Calculated properties

## H₂ZrTeO₆ (R3̄), under an applied pressure of 8 GPa
r²SCAN results
calculated energy band gap: 3.56 eV

## InAlO₃ (P6₃/mmc), lattice fixed to that of InGaO₃
GW (G0W0@PBE) results
calculated energy band gap: 3.49 eV